Simulation summary

| Crystal | Symmetry | Case | Method | Result |
|---|---|---|---|---|
| HfTi2ZnGa6Al2 | P4/mmm, No. 123 | - | r2SCAN | net magnetization 0.00 μB/atom |
| Y3SnC | Pm-3m, No. 221 | - | r2SCAN+rVV10 | enthalpy of formation -0.81 eV per atom |
| K7Sc15S18 | P-3 | - | r2SCAN+rVV10 | enthalpy of formation -1.88 eV per atom |
| LaAc2GaN3 | Cmc2_1, No. 36 | - | r2SCAN | B0 99 GPa |
| Co4AlGe3 | R3, No. 146 | (21-31) surface plane | r2SCAN | specific surface energy 1.65 J m-2 |
| BaB2C2 | P4/mbm, No. 127 | - | r2SCAN | mass per unit volume 4.57 g/cm^3; decomposition energy ΔEd (compound minus competing phases) 32 meV atom⁻¹; atomisation energy per atom 6.23 eV per atom; electronic density of states at the Fermi level N(EF) 0.04 per eV per atom |
| Fe6AlSb3 | P6_3/m, No. 176 | - | r2SCAN | mass per unit volume 7.07 g/cm^3; decomposition energy ΔEd (compound minus competing phases) 139 meV atom⁻¹; atomisation energy per atom 3.87 eV per atom; electronic density of states at the Fermi level N(EF) 0.53 per eV per atom |
| ScHf7Pt8Ge8 | F-43m | - | r2SCAN | G 58 GPa; Young's modulus 154 GPa |